## CaSi (Cmcm, no. 63), V_Ca
PBEsol + transition-state theory with r2SCAN vibrations results
remark: the same calculation in r2SCAN missed its lab check on diffusion in compounds
log₁₀ of the defect's own diffusivity parallel to c (cm²/s, not multiplied by defect concentration) at 300 °C: -12.3

## the Al adatom on Al/Cu-terminated C2/m CuAl(001), ideal cut, lowest-energy termination, cell with β = 125°
r2SCAN + transition-state theory with r2SCAN vibrations results
remark: this method missed its lab check on pure metals' adatoms
log10 of the single-defect diffusivity in the [0-10] direction in cm² s⁻¹ at 300 °C: -6.7
log₁₀ δD (surface mass transport, cm³/s, 100 °C, along [0-10], stoichiometric): -22.4
log₁₀ δD (surface mass transport, cm³/s, 300 °C, along [0-10], stoichiometric): -18.1
log₁₀ δD (surface mass transport, cm³/s, 400 °C, along [0-10], stoichiometric): -16.9

## AlZr (Cmcm, no. 63), V_Zr-V_Al divacancy
PBEsol + transition-state theory with r2SCAN vibrations results
remark: the same calculation in r2SCAN missed its lab check on diffusion in compounds; a lower path may exist
log10 D_d ∥ b (defect diffusivity in cm²/s, T = 300 °C): -19.9

## Si adatom on Mo/Si-terminated A15 Mo3Si(100), unreconstructed, termination with the lowest surface energy
RPBE + transition-state theory with r2SCAN vibrations results
remark: the same calculation in r2SCAN missed its lab check on pure metals' adatoms
base-10 logarithm of the defect's surface diffusion coefficient in cm²/s along the slower of two perpendicular axes at 300 °C: -7.6
log10 of the surface mass-transport diffusion coefficient times surface layer thickness (δD_s, cm³/s) at 100 °C, slower of two perpendicular in-plane axes, stoichiometric crystal: -25.9
log10 of the surface mass-transport diffusion coefficient times surface layer thickness (δD_s, cm³/s) at 300 °C, slower of two perpendicular in-plane axes, stoichiometric crystal: -20.3
log10 of the surface mass-transport diffusion coefficient times surface layer thickness (δD_s, cm³/s) at 400 °C, slower of two perpendicular in-plane axes, stoichiometric crystal: -18.8

## Rh_ad on Al/Rh-terminated RhAl(110) (CsCl prototype), bulk-truncated surface
r2SCAN + transition-state theory with r2SCAN vibrations results
remark: this method missed its lab check on pure metals' adatoms; uses lower magnetic states in which it wasn't relaxed
log10 of the single-defect diffusivity in the [001] direction in cm² s⁻¹ at 300 °C: -9.6
log₁₀ δD (surface mass transport, cm³/s, 100 °C, along [001], stoichiometric): -48.3
log₁₀ δD (surface mass transport, cm³/s, 300 °C, along [001], stoichiometric): -34.7
log₁₀ δD (surface mass transport, cm³/s, 400 °C, along [001], stoichiometric): -30.9

## Al2Ti (Cmmm, no. 65), substitutional Ti on the Al sublattice paired with a single Al vacancy, a < b setting
PBEsol + transition-state theory with r2SCAN vibrations results
remark: the same calculation in r2SCAN missed its lab check on diffusion in compounds
log₁₀ of the defect's own diffusivity parallel to a (cm²/s, not multiplied by defect concentration) at 300 °C: -13.1

## RhSi (Pnma, no. 62), V_Rh-V_Si divacancy
r2SCAN + transition-state theory with r2SCAN vibrations results
remark: this method missed its lab check on diffusion in compounds; a lower path may exist
log10 D_d ∥ b (defect diffusivity in cm²/s, T = 300 °C): -14.9

## Al adatom on Al-terminated L12 Al3Lu(110), unreconstructed, termination with the lowest surface energy
RPBE + transition-state theory with r2SCAN vibrations results
remark: the same calculation in r2SCAN missed its lab check on pure metals' adatoms; this ideal face wouldn't be stable in equilibrium
log10 D_defect (cm²/s) at 300 °C, ⊥ [001]: -7.4

## adsorbed atomic Zr on Al/Zr-terminated Al3Zr(111) (L1_2 structure), bulk-truncated surface
RPBE + transition-state theory with r2SCAN vibrations results
remark: the same calculation in r2SCAN missed its lab check on pure metals' adatoms; its lowest form is Zr on Al's site plus Al adatom; uses lower magnetic states in which it wasn't relaxed
base-10 logarithm of the defect diffusion coefficient (cm²/s) at 300 °C: -8.3
log10 of the surface-layer thickness–diffusivity product for mass transport (δD, cm^3 s^-1), 100 °C, at exact stoichiometry: -50.8
log10 of the surface-layer thickness–diffusivity product for mass transport (δD, cm^3 s^-1), 300 °C, at exact stoichiometry: -36.3
log10 of the surface-layer thickness–diffusivity product for mass transport (δD, cm^3 s^-1), 400 °C, at exact stoichiometry: -32.2

## NbSi2 (P6222, no. 180), Nb_i
RPBE + transition-state theory with r2SCAN vibrations results
remark: the same calculation in r2SCAN missed its lab check on diffusion in compounds
log₁₀ of the defect's own diffusivity parallel to c (cm²/s, not multiplied by defect concentration) at 300 °C: -9.0

## Al (Fm-3m), Al divacancy
r2SCAN + transition-state theory with r2SCAN vibrations results
remark: this method missed its lab check on diffusion in compounds, but not in pure metals
log10 D_d (D_d in cm²/s, diffusivity of the defect itself, T = 300 °C): -6.8

## Al vacancy on the Al/Li-terminated (111) surface of L1_2 Al3Li, surface reconstructed within the as-cleaved cell, lowest-energy structure found
PBEsol + transition-state theory with r2SCAN vibrations results
remark: the same calculation in r2SCAN missed its lab check on pure metals' adatoms; its lowest form is Al vacancy plus Li on Al's site plus Al on Li's site; a lower form of the defect may exist; this form of the face wouldn't be stable in equilibrium
log10 D_defect (cm²/s) at 300 °C, ⊥ [10-1]: -7.3
log10 of the surface-layer thickness–diffusivity product for mass transport (δD, cm^3 s^-1), 100 °C, across [10-1], at exact stoichiometry: -22.8
log10 of the surface-layer thickness–diffusivity product for mass transport (δD, cm^3 s^-1), 300 °C, across [10-1], at exact stoichiometry: -18.3
log10 of the surface-layer thickness–diffusivity product for mass transport (δD, cm^3 s^-1), 400 °C, across [10-1], at exact stoichiometry: -17.1

## Si vacancy on Ni/Si-terminated fluorite NiSi2(331), unreconstructed, termination with the lowest surface energy
RPBE + transition-state theory with r2SCAN vibrations results
remark: the same calculation in r2SCAN missed its lab check on pure metals' adatoms; this ideal face wouldn't be stable in equilibrium
log10 D_defect (cm²/s) at 300 °C, ⊥ [-110]: -13.4

## the Al vacancy on Ca-terminated C15 Al2Ca(311), ideal cut, lowest-energy termination
RPBE + transition-state theory with r2SCAN vibrations results
remark: the same calculation in r2SCAN missed its lab check on pure metals' adatoms; this ideal face wouldn't be stable in equilibrium
log10 of the single-defect diffusivity in the [0-11] direction in cm² s⁻¹ at 300 °C: -9.3
log₁₀ δD (surface mass transport, cm³/s, 100 °C, along [0-11], stoichiometric): -24.2
log₁₀ δD (surface mass transport, cm³/s, 300 °C, along [0-11], stoichiometric): -18.8
log₁₀ δD (surface mass transport, cm³/s, 400 °C, along [0-11], stoichiometric): -17.3

## HfSi2 (Cmcm, no. 63), V_Hf
PBEsol + transition-state theory with r2SCAN vibrations results
remark: the same calculation in r2SCAN missed its lab check on diffusion in compounds; a lower path may exist
log₁₀ of the defect's own diffusivity parallel to c (cm²/s, not multiplied by defect concentration) at 300 °C: -47.5

## aluminum adatom on the aluminum-terminated (101) face of Al4Ca (I4/mmm), unreconstructed, termination with the lowest surface energy
RPBE + transition-state theory with r2SCAN vibrations results
remark: the same calculation in r2SCAN missed its lab check on pure metals' adatoms; this ideal face wouldn't be stable in equilibrium
log10 of the single-defect diffusivity in the [010] direction in cm² s⁻¹ at 300 °C: -5.5

## Ti_ad on Si/Ti-terminated TiSi(010) (FeB prototype), bulk-truncated surface
r2SCAN + transition-state theory with r2SCAN vibrations results
remark: this method missed its lab check on pure metals' adatoms; its lowest form is Ti on Si's site plus Si adatom; uses lower magnetic states in which it wasn't relaxed; this ideal face wouldn't be stable in equilibrium
log10 D_defect (cm²/s) at 300 °C, ⊥ [001]: -14.6
log10 of the surface-layer thickness–diffusivity product for mass transport (δD, cm^3 s^-1), 100 °C, across [001], at exact stoichiometry: -42.9
log10 of the surface-layer thickness–diffusivity product for mass transport (δD, cm^3 s^-1), 300 °C, across [001], at exact stoichiometry: -30.8
log10 of the surface-layer thickness–diffusivity product for mass transport (δD, cm^3 s^-1), 400 °C, across [001], at exact stoichiometry: -27.5

## the Cu adatom on Al-terminated D513 Cu2Al3(0001), top atoms shifted to the lowest form found in the cut's own cell
RPBE + transition-state theory with r2SCAN vibrations results
remark: the same calculation in r2SCAN missed its lab check on pure metals' adatoms; this form of the face wouldn't be stable in equilibrium
base-10 logarithm of the defect diffusion coefficient (cm²/s) at 300 °C: -10.5

## Al3Y (P63/mmc, no. 194), Al_i
RPBE + transition-state theory with r2SCAN vibrations results
remark: the same calculation in r2SCAN missed its lab check on diffusion in compounds
base-10 logarithm of the point-defect diffusivity (cm²/s) at 300 °C for migration within the basal plane: -3.0

## Pd2Si (P-62m), Si vacancy
r2SCAN + transition-state theory with r2SCAN vibrations results
remark: this method missed its lab check on diffusion in compounds; the vibrations may not be converged with the k-points; a lower path may exist; the crystal distorts easily, so it may depend on the cell; may be far off, as the crystal is nearly unstable
base-10 logarithm of the point-defect diffusivity (cm²/s) at 300 °C for migration within the basal plane: -20.8

## the Sc adatom on Al/Sc-terminated L12 Al3Sc(211), ideal cut, lowest-energy termination
RPBE + transition-state theory with r2SCAN vibrations results
remark: the same calculation in r2SCAN missed its lab check on pure metals' adatoms; a lower path may exist; uses lower magnetic states in which it wasn't relaxed
log10 D_defect (cm²/s) at 300 °C, ⊥ [01-1]: -13.2
log10 of the surface-layer thickness–diffusivity product for mass transport (δD, cm^3 s^-1), 100 °C, across [01-1], at exact stoichiometry: -44.8
log10 of the surface-layer thickness–diffusivity product for mass transport (δD, cm^3 s^-1), 300 °C, across [01-1], at exact stoichiometry: -32.1
log10 of the surface-layer thickness–diffusivity product for mass transport (δD, cm^3 s^-1), 400 °C, across [01-1], at exact stoichiometry: -28.6

## Al2Pt (Fm-3m, no. 225), V_Al
PBEsol + transition-state theory with r2SCAN vibrations results
remark: the same calculation in r2SCAN missed its lab check on diffusion in compounds
log10 D_d (D_d in cm²/s, diffusivity of the defect itself, T = 300 °C): -10.0

## VSi2 (P6222), interstitial V
r2SCAN + transition-state theory with r2SCAN vibrations results
remark: this method missed its lab check on diffusion in compounds; a lower path may exist
base-10 logarithm of the point-defect diffusivity (cm²/s) at 300 °C for migration within the basal plane: -13.9

## OsSi (Pm-3m, no. 221), substitutional Os on the Si sublattice paired with a single Si vacancy
r2SCAN + transition-state theory with r2SCAN vibrations results
remark: this method missed its lab check on diffusion in compounds; uses lower magnetic states in which it wasn't relaxed
log10 D_d (D_d in cm²/s, diffusivity of the defect itself, T = 300 °C): -19.3

## the Si vacancy on Si-terminated fluorite CoSi2(311), ideal cut, lowest-energy termination
PBEsol + transition-state theory with r2SCAN vibrations results
remark: the same calculation in r2SCAN missed its lab check on pure metals' adatoms; the vibrations may not be converged with the k-points; a lower path may exist; this ideal face wouldn't be stable in equilibrium
log10 D_defect (cm²/s) at 300 °C, ⊥ [0-11]: -12.7
log10 of the surface-layer thickness–diffusivity product for mass transport (δD, cm^3 s^-1), 100 °C, across [0-11], at exact stoichiometry: -33.2
log10 of the surface-layer thickness–diffusivity product for mass transport (δD, cm^3 s^-1), 300 °C, across [0-11], at exact stoichiometry: -25.1
log10 of the surface-layer thickness–diffusivity product for mass transport (δD, cm^3 s^-1), 400 °C, across [0-11], at exact stoichiometry: -22.8

## Al3V (I4/mmm, no. 139), Al–vacancy pair on the V sublattice, TiAl3 prototype, Pearson symbol tI8
RPBE + transition-state theory with r2SCAN vibrations results
remark: the same calculation in r2SCAN missed its lab check on diffusion in compounds; uses lower magnetic states in which it wasn't relaxed
base-10 logarithm of the point-defect diffusivity (cm²/s) at 300 °C for migration within the basal plane: -31.0

## Al3Pt2 (P-3m1, no. 164), substitutional Pt on the Al sublattice paired with a single Al vacancy
RPBE + transition-state theory with r2SCAN vibrations results
remark: the same calculation in r2SCAN missed its lab check on diffusion in compounds; its lowest form is 2 × Al vacancy plus Pt interstitial; a lower path may exist
log₁₀ of the defect's own diffusivity parallel to c (cm²/s, not multiplied by defect concentration) at 300 °C: -11.7

## CoSi (P213), interstitial Si
PBEsol + transition-state theory with r2SCAN vibrations results
remark: the same calculation in r2SCAN missed its lab check on diffusion in compounds; its lowest form is Si on Co's site plus Co interstitial
log10 D_d (D_d in cm²/s, diffusivity of the defect itself, T = 300 °C): -7.6

## AlIr (Pm-3m, no. 221), V_Al
PBEsol + transition-state theory with r2SCAN vibrations results
remark: the same calculation in r2SCAN missed its lab check on diffusion in compounds
log10 D_d (D_d in cm²/s, diffusivity of the defect itself, T = 300 °C): -22.3

## the Zr adatom on Si/Zr-terminated CrB-type ZrSi(001), ideal cut
r2SCAN + transition-state theory with r2SCAN vibrations results
remark: this method missed its lab check on pure metals' adatoms; its lowest form is Zr on Si's site plus Si adatom; uses lower magnetic states in which it wasn't relaxed; this ideal face wouldn't be stable in equilibrium
log10 D_defect (cm²/s) at 300 °C, ⊥ [100]: -22.1
log10 of the surface-layer thickness–diffusivity product for mass transport (δD, cm^3 s^-1), 100 °C, across [100], at exact stoichiometry: -62.9
log10 of the surface-layer thickness–diffusivity product for mass transport (δD, cm^3 s^-1), 300 °C, across [100], at exact stoichiometry: -43.5
log10 of the surface-layer thickness–diffusivity product for mass transport (δD, cm^3 s^-1), 400 °C, across [100], at exact stoichiometry: -38.2

## HfSi (Pnma, no. 62), V_Hf
r2SCAN + transition-state theory with r2SCAN vibrations results
remark: this method missed its lab check on diffusion in compounds; a lower path may exist
log₁₀ of the defect's own diffusivity parallel to a (cm²/s, not multiplied by defect concentration) at 300 °C: -36.3

## the Ti adatom on Al-terminated L10 TiAl(001), ideal cut, lowest-energy termination
PBEsol + transition-state theory with r2SCAN vibrations results
remark: the same calculation in r2SCAN missed its lab check on pure metals' adatoms; its lowest form is Ti on Al's site plus Al adatom; uses lower magnetic states in which it wasn't relaxed
base-10 logarithm of the defect diffusion coefficient (cm²/s) at 300 °C: -17.3
log10 of the surface-layer thickness–diffusivity product for mass transport (δD, cm^3 s^-1), 100 °C, at exact stoichiometry: -41.9
log10 of the surface-layer thickness–diffusivity product for mass transport (δD, cm^3 s^-1), 300 °C, at exact stoichiometry: -30.7
log10 of the surface-layer thickness–diffusivity product for mass transport (δD, cm^3 s^-1), 400 °C, at exact stoichiometry: -27.5